Calculated properties

Within r2SCAN+rVV10, AuAlTe [C2/m, monoclinic] is found to have a field gradient Vzz (Al) of 2.00 ×10²¹ V/m², a field gradient's asymmetry (Al) of 0.20, a quadrupole coupling size (Al) of 7.09 MHz, a highest NQR line (Al) of 2.11 MHz, a field gradient Vzz (Te) of 14.9 ×10²¹ V/m² and a field gradient's asymmetry (Te) of 0.66. Within r2SCAN, ScMg$_{2}$Zn$_{3}$ [P-3m1, trigonal] is found to have a field gradient Vzz (Sc) of -0.41 ×10²¹ V/m², a field gradient's asymmetry (Sc) of 0.00, a quadrupole coupling size (Sc) of 2.17 MHz and a highest NQR line (Sc) of 0.465 MHz.